formula & case & theory & remark & ΔE$_{rxn}$ (species adsorbed separately) [eV] \\
\hline
oxygen-assisted abstraction NH$_{3}$* + O* → NH$_{2}$* + OH* on Ru(0001) precovered with 7.9 O per nm² & supercell area of 1.02 nm² & rev-vdW-DF2 & not checked against measurements & 0.68 \\